First-principles data

At the rSCAN level, GaZnBa (P-6m2) shows a calculated band gap of 0.0 eV. According to r²SCAN, Tl2ZnCl2 (I4/mmm) (using the HgTl2Cl2 cell parameters) has a mean distance to the nearest neighbour of 3.226 Å and a mean distance from the Zn site to its 16 nearest neighbours of 4.179 Å.